C15H13Cl2CoN5S (space group No. 2) by r²SCAN+rVV10 -> mean Bader effective charge QB of Co 1.17 e, mean Bader effective charge QB of C 0.15 e, mean Bader effective charge QB of N -0.64 e, mean Bader effective charge QB of H 0.10 e, mean Bader effective charge QB of S -0.12 e, mean Bader effective charge QB of Cl -0.68 e
La2PdPt3Ga2 (space group No. 156) by DFT-r2SCAN -> mean Bader effective charge QB of La 1.63 e, mean Bader effective charge QB of Pd -0.68 e, mean Bader effective charge QB of Pt -1.16 e, mean Bader effective charge QB of Ga 0.46 e
C15 YIr2 (space group Fd-3m) by DFT-r2SCAN -> mean Bader effective charge QB of Y 1.73 e, mean Bader effective charge QB of Ir -0.87 e
Fr2AuI5 (space group No. 107) by r²SCAN+rVV10 -> mean Bader effective charge QB of Fr 0.83 e, mean Bader effective charge QB of Au 0.11 e, mean Bader effective charge QB of I -0.35 e
Sc5SiSe4 (space group No. 87) by DFT-r2SCAN -> mean Bader effective charge QB of Sc 1.60 e, mean Bader effective charge QB of Si -2.06 e, mean Bader effective charge QB of Se -1.48 e
τ7-Fe2Al3Si3 by DFT-r2SCAN -> mean Bader effective charge QB of Fe -1.84 e, mean Bader effective charge QB of Al 1.91 e, mean Bader effective charge QB of Si -0.68 e
Ga2CrPuO8 (space group No. 65) by r²SCAN+U -> mean Bader effective charge QB of Ga 2.04 e, mean Bader effective charge QB of Cr 2.11 e, mean Bader effective charge QB of Pu 2.70 e, mean Bader effective charge QB of O -1.11 e
BaPt2S3 (space group P41212) by DFT-r2SCAN -> mean Bader effective charge QB of Ba 1.51 e, mean Bader effective charge QB of Pt 0.16 e, mean Bader effective charge QB of S -0.61 e
TiSnSb (space group No. 70) by DFT-r2SCAN -> mean Bader effective charge QB of Ti 1.05 e, mean Bader effective charge QB of Sn -0.41 e, mean Bader effective charge QB of Sb -0.64 e
ordered VI0.5Br2.5 (space group No. 1) by r²SCAN+U+rVV10 -> mean Bader effective charge QB of V 1.58 e, mean Bader effective charge QB of I -0.42 e, mean Bader effective charge QB of Br -0.55 e
Cs2Zr(IO3)6 (space group No. 148) by DFT-r2SCAN -> mean Bader effective charge QB of Cs 0.91 e, mean Bader effective charge QB of Zr 2.76 e, mean Bader effective charge QB of I 2.71 e, mean Bader effective charge QB of O -1.16 e
Ba3La2Ge4 (space group No. 14) by DFT-r2SCAN -> mean Bader effective charge QB of Ba 1.16 e, mean Bader effective charge QB of La 1.38 e, mean Bader effective charge QB of Ge -1.56 e
Ag3GaBr2F6 (space group No. 12) by DFT-r2SCAN -> mean Bader effective charge QB of Ag 0.88 e, mean Bader effective charge QB of Ga 2.18 e, mean Bader effective charge QB of Br -0.18 e, mean Bader effective charge QB of F -0.74 e
Th2Zn17-type Th2Co17 by DFT-r2SCAN -> mean Bader effective charge QB of Th 1.70 e, mean Bader effective charge QB of Co -0.20 e
Ba2Sb2Se5 (space group P21) by r²SCAN+rVV10 -> mean Bader effective charge QB of Ba 1.49 e, mean Bader effective charge QB of Sb 0.86 e, mean Bader effective charge QB of Se -0.94 e
In6IBr5 (space group No. 12) by r²SCAN+rVV10 -> mean Bader effective charge QB of In 0.69 e, mean Bader effective charge QB of I -0.61 e, mean Bader effective charge QB of Br -0.71 e
Y3Pt7Ag2 (space group No. 166) by DFT-r2SCAN -> mean Bader effective charge QB of Y 1.83 e, mean Bader effective charge QB of Pt -0.74 e, mean Bader effective charge QB of Ag -0.14 e
La8CoRhPt2 (space group No. 10) by DFT-r2SCAN -> mean Bader effective charge QB of La 1.06 e, mean Bader effective charge QB of Co -1.91 e, mean Bader effective charge QB of Rh -2.16 e, mean Bader effective charge QB of Pt -2.21 e
V2MoTe5Se (space group No. 8) by r²SCAN+rVV10 -> mean Bader effective charge QB of V 1.14 e, mean Bader effective charge QB of Mo 0.80 e, mean Bader effective charge QB of Te -0.46 e, mean Bader effective charge QB of Se -0.76 e
CaMgSi (space group Pnma) by DFT-r2SCAN -> mean Bader effective charge QB of Ca 1.35 e, mean Bader effective charge QB of Mg 1.48 e, mean Bader effective charge QB of Si -2.84 e
Cs2Li2SnI6 (space group C2/m) by r²SCAN+rVV10 -> mean Bader effective charge QB of Cs 0.85 e, mean Bader effective charge QB of Li 0.89 e, mean Bader effective charge QB of Sn 1.02 e, mean Bader effective charge QB of I -0.75 e
Zr6C2O (space group Pnnm) by DFT-r2SCAN -> mean Bader effective charge QB of Zr 1.02 e, mean Bader effective charge QB of C -2.32 e, mean Bader effective charge QB of O -1.50 e
Ca4Ag5Si3 (space group No. 8) by DFT-r2SCAN -> mean Bader effective charge QB of Ca 1.39 e, mean Bader effective charge QB of Ag -0.70 e, mean Bader effective charge QB of Si -0.69 e
C10H8F3LiN4O (space group P-1) by r²SCAN+rVV10 -> mean Bader effective charge QB of Li 0.91 e, mean Bader effective charge QB of C 0.71 e, mean Bader effective charge QB of O -1.15 e, mean Bader effective charge QB of N -1.27 e, mean Bader effective charge QB of H 0.03 e, mean Bader effective charge QB of F -0.68 e
BaCuCrSe3 (space group No. 11) by DFT-r2SCAN -> mean Bader effective charge QB of Ba 1.43 e, mean Bader effective charge QB of Cu 0.32 e, mean Bader effective charge QB of Cr 1.28 e, mean Bader effective charge QB of Se -1.01 e
Sc6Ru5Sb (space group No. 71) by DFT-r2SCAN -> mean Bader effective charge QB of Sc 1.49 e, mean Bader effective charge QB of Ru -1.55 e, mean Bader effective charge QB of Sb -1.19 e
GaAl2Te3 (space group No. 12) by r²SCAN+rVV10 -> mean Bader effective charge QB of Ga 0.02 e, mean Bader effective charge QB of Te -1.07 e
Sr2CaBi2 (space group No. 72) by r²SCAN+rVV10 -> mean Bader effective charge QB of Sr 1.40 e, mean Bader effective charge QB of Ca 1.31 e, mean Bader effective charge QB of Bi -2.06 e
NiPt6Al (space group No. 69) by DFT-r2SCAN -> mean Bader effective charge QB of Ni 0.38 e, mean Bader effective charge QB of Pt -0.43 e, mean Bader effective charge QB of Al 2.18 e
WFe5 (space group No. 123) by DFT-r2SCAN -> mean Bader effective charge QB of W 0.23 e, mean Bader effective charge QB of Fe -0.05 e
MgPdAu4 (space group No. 12) by DFT-r2SCAN -> mean Bader effective charge QB of Mg 1.65 e, mean Bader effective charge QB of Pd -0.15 e, mean Bader effective charge QB of Au -0.38 e
SeOCl2 (space group No. 14) by r²SCAN+rVV10 -> mean Bader effective charge QB of Se 1.68 e, mean Bader effective charge QB of Cl -0.34 e, mean Bader effective charge QB of O -1.00 e